First-principles data

According to B2GP-PLYP-D3(BJ)//ωB97X-D3(BJ), gaseous AlH2(NMe2) (name: (dimethylamido)dihydridoaluminium) has a vertical ionization energy of 8.54 eV.